{"formula": "hexagonal Co3 Ta4", "sg": "P6/mmm", "case": "B_i (q = 0) defect, 28-atom supercell", "xc": "DFT-HSE06", "density of states within about 0.4 eV of the Fermi energy [states/eV per atom]": 0.525}
{"formula": "tetragonal Ca1 Ge4 Rh4 Y1", "sg": "P4/mmm", "case": "Zr_Y defect, 1-in-4 replacement", "xc": "DFT-r2SCAN", "density of states within about 0.4 eV of the Fermi energy [states/eV per atom]": 0.400}
{"formula": "parkerite-type Ni3Bi2Se2", "case": "Al_Ni defect (site 1 of 3), 1-in-12 replacement", "xc": "DFT-PBEsol", "density of states within about 0.4 eV of the Fermi energy [states/eV per atom]": 0.418}
{"formula": "CeCr2CSi2", "sg": "P4/mmm", "case": "neutral Si-on-C antisite, 24-atom cell", "xc": "AM05", "remark": "doubtful: the result may have an error that comes from the set-up or the analysis", "density of states within about 0.4 eV of the Fermi energy [states/eV per atom]": 1.181}
{"formula": "In4Al4S7I", "sg": "Cm", "case": "far pair", "xc": "DFT-r2SCAN", "density of states within about 0.4 eV of the Fermi energy [states/eV per atom]": 0.052}
{"formula": "orthorhombic Al1 Au1 Mo1 Ti1", "sg": "Pmmm", "case": "He_i (q = 0) defect, 32-atom supercell", "xc": "DFT-PBEsol", "density of states within about 0.4 eV of the Fermi energy [states/eV per atom]": 0.573}
{"formula": "Ta3AlC2 MAX phase", "case": "Bi substituting for Al, 1 in 8", "xc": "r2SCAN+SOC", "density of states within about 0.4 eV of the Fermi energy [states/eV per atom]": 0.253}
{"formula": "WCr3", "sg": "Fm-3m", "case": "neutral O interstitial, 32-atom cell", "xc": "DFT-r2SCAN", "remark": "doubtful: a missing or small moment may come from starting with too little spin, or none", "density of states within about 0.4 eV of the Fermi energy [states/eV per atom]": 0.718}
{"formula": "monoclinic Hf2 N6 Ti3 Zr1", "sg": "Cm", "case": "Bi_Ti defect (site 3 of 3), doped with 11.1% bismuth", "xc": "DFT-PBEsol", "density of states within about 0.4 eV of the Fermi energy [states/eV per atom]": 0.361}
{"formula": "monoclinic Mo1 N4 Sc3", "sg": "P2/c", "case": "Va_Sc (q = 0) defect (site 2 of 3), 32-atom supercell", "xc": "DFT-HSE06", "density of states within about 0.4 eV of the Fermi energy [states/eV per atom]": 0.132}
{"formula": "GeSiC", "sg": "P-3m1", "case": "neutral C vacancy, 24-atom cell", "xc": "DFT-PBEsol", "density of states within about 0.4 eV of the Fermi energy [states/eV per atom]": 0.202}
{"formula": "triclinic In4 Pd5 Pt4", "sg": "P-1", "case": "Ga_In defect, 1-in-8 replacement", "xc": "rev-vdW-DF2", "density of states within about 0.4 eV of the Fermi energy [states/eV per atom]": 0.439}
{"formula": "tetragonal Al7 Au1 Sr2", "sg": "P4mm", "xc": "SCAN+rVV10", "density of states within about 0.4 eV of the Fermi energy [states/eV per atom]": 0.284}
{"formula": "Ta3MoGa2C2", "sg": "P3m1", "xc": "DFT-PBEsol", "density of states within about 0.4 eV of the Fermi energy [states/eV per atom]": 0.410}
{"formula": "hexagonal Sn3 Te3 Y10", "sg": "P-62m", "xc": "DFT-r2SCAN", "density of states within about 0.4 eV of the Fermi energy [states/eV per atom]": 0.708}
{"formula": "hexagonal Ge1 Hf1 Zr1", "sg": "P-62m", "xc": "SG4", "density of states within about 0.4 eV of the Fermi energy [states/eV per atom]": 0.645}